Calculated properties

Within Boltzmann equation in r2SCAN+U, with Mo's mass set to 27, Mg1 Mo2 O4 (Fd-3m) (temperature: 300, mass of: Mo, mass: 27.0) is found to have a r2SCAN+U BTE mode-averaged phonon linewidth normalized by frequency at 300 K with mass substitution on one element of 0.45 %, a four-phonon scattering fraction for heat-carrying phonons at 300 K (BTE, r2SCAN+U, one element's mass changed) of 12.0 % and a mean free path Λ50 at which the normalised cumulative κ_lat reaches 0.5 (r²SCAN+U BTE, one element's mass modified, T = 300 K) of 84.0 nm.
ordered Hf0.5Zr0.5N (R-3m) (temperature: 1200, phases: crystal) was studied in r2SCAN meta-GGA, where its AIMD crystal volume at 1200 K equals 12.23 Å^3/atom.
Within r2SCAN's bands fitted to HSE06's (with spin-orbit coupling), ordered ZnTe0.5Se0.5 (R3m) is found to have an electronic band gap used (HSE06 hybrid functional, spin-orbit effects included) of 1.22 eV.
Au1 In1 Ti6 (Pm-3) (gap: HSE06, wavelength: 365, period: 100, width: 30, height: 150) was studied in Meep, on PBEsol, where its wire-grid polarisation extinction ratio for 365 nm light equals 24.8 dB and its WGP transmittance at 365 nm equals 65 %.